| formula | case | method | remark | bond dissociation energy at 0 K [eV] |
|---|---|---|---|---|
| the gas-phase dissociation AcOnBu → CH3CH2CH2CH2O + CH3CO | parent molecule: butyl acetate | B2GP-PLYP-D3(BJ)//ωB97X-D3(BJ) | not checked against measurements | 4.18 |
| the gas-phase dissociation Cu(OAc) → Cu + OAc | - | r2SCAN-D4//ωB97X-D3(BJ) | not checked against measurements | 3.14 |
| gas-phase dissociation In(NHMe) → In + NHMe | - | PBE0-D3(BJ)//ωB97X-D3(BJ) | not checked against measurements | 2.58 |
| gas-phase dissociation Ta(NtBu)(NEtMe)2 → Ta(NtBu)(NEtMe) + NEtMe | - | B2GP-PLYP-D3(BJ)//ωB97X-D3(BJ) | not checked against measurements | 3.95 |
| the gas-phase dissociation SbH2I → SbHI + H | - | CCSD(T)//ωB97X-D3(BJ) | not checked against measurements | 2.66 |
| gas-phase dissociation Rh(Me-amd)(C2H4)2 → Rh(C2H4)2 + Me-amd | Me-amd: N,N'-dimethylacetamidinato | ωB97M-V//ωB97X-D3(BJ) | not checked against measurements | 3.15 |
| splitting of a free IO2 molecule into neutral IO and O fragments | - | r2SCAN-D4//ωB97X-D3(BJ) | not checked against measurements | 2.66 |
| gas-phase dissociation ZnMe2(NCMe) → ZnMe(NCMe) + CH3 | NCMe: acetonitrile | ωB97M-V//ωB97X-D3(BJ) | not checked against measurements | 3.17 |
| the gas-phase dissociation BHF → BH + F | - | PBE0-D3(BJ)//ωB97X-D3(BJ) | not checked against measurements | 6.56 |
| gas-phase dissociation HfH(NMe2) → HfH + NMe2 | - | B2GP-PLYP-D3(BJ)//ωB97X-D3(BJ) | not checked against measurements; the spin-orbit correction may lower a closed shell slightly too much | 4.23 |
| gas-phase dissociation Ti(NMe2)(OH) → Ti(NMe2) + OH | - | r2SCAN-D4//ωB97X-D3(BJ) | not checked against measurements; a ground state's spin is unsure | 5.20 |
| gas-phase dissociation RuCpEt(CO) → RuEt(CO) + Cp | - | ωB97M-V//ωB97X-D3(BJ) | not checked against measurements | 4.10 |
| the gas-phase dissociation CoCl(NH2) → Co(NH2) + Cl | - | PBE0-D3(BJ)//ωB97X-D3(BJ) | not checked against measurements | 4.55 |
| the gas-phase dissociation WFCl → WF + Cl | - | B2GP-PLYP-D3(BJ)//ωB97X-D3(BJ) | not checked against measurements; includes a large, rough spin-orbit shift; a ground state's spin is unsure | 5.00 |
| gas-phase dissociation ReO(OMe) → Re(OMe) + O | - | B2GP-PLYP-D3(BJ)//ωB97X-D3(BJ) | not checked against measurements | 7.25 |
| gas-phase dissociation SiMe2(tBu) → SiMe(tBu) + CH3 | - | ωB97M-V//ωB97X-D3(BJ) | not checked against measurements | 2.63 |